Simulation summary

When SnIrO₄ [I4₁md] is calculated with r2SCAN+rVV10, the mass density is 9.15 g/cm^3, the decomposition energy ΔE_d (compound minus competing phases) is 67 meV/atom, the cohesive energy is 5.15 eV atom⁻¹ and the DOS at the Fermi level is 0.13 per eV per atom.

When Mn3Ga2Al2 [C2/m] is calculated with DFT (r2SCAN), the volume per atom is 14.1 Å³/atom.

When Nb₄V₁₂BeB₉ [P4/mcc] is calculated with DFT (r2SCAN), the volume per atom is 11.0 Å³/atom.

When Mo₂CoAs₃ [R-3c] is calculated with r2SCAN+rVV10, the E_f is -0.18 eV atom⁻¹.

When Sc2SiSe5 [C2/m] is calculated with r2SCAN+rVV10, the volume per atom is 24.4 Å³/atom.

When VWSn2 [Pmma] is calculated with DFT (r2SCAN), the E_f is 0.00 eV atom⁻¹.

We ran DFT (r2SCAN) on Mn2VS4 [P-1] and found that its largest atomic magnetic moment is 4.19 μ_B, its magnetic polarization J is 0.00 T and its energy by which FM order is favored over the best competing order is -71 meV per magnetic atom.

We ran DFT (r2SCAN) on the (213) surface of Mn2GaGe [I4/mmm] and found that its work function is 4.36 eV.